| Crystal | Space group | System | experiment | Method | Remark | Result |
|---|---|---|---|---|---|---|
| GaAl$_5$P$_2$As$_4$ | No. 8 | neutral Al vacancy (V$_{Al}$) (site 2 of 3), 36-atom supercell | - | GGA-PBE | - | average outward relaxation of the first-neighbor shell around the defect -0.057 Å; largest displacement magnitude among host-lattice atoms 0.235 Å |
| ordered Zr$_{0.5}$Ti$_{0.5}$GeSi | No. 5 | (100) face, 6.6 Å thick film | - | r²SCAN | - | E$_{vac}$ − E$_F$ 4.1 eV |
| beta-indium monoselenide | - | P substituting for Se (P$_{Se}$), site fraction 1/16 | - | PET-OMat-S (machine-learned potential) | doubtful: it includes the strain energy of another functional's geometry | substitution energy E$_{sub}$ 1.5 eV |
| 3R-molybdenum ditelluride | - | nanosheet, 1L nanosheet | MoTe2 (P63/mmc): ionisation energy = 4.9 eV ((0001) face, photoemission) | HSE06@PBE | - | VBM depth below vacuum 5.0 eV |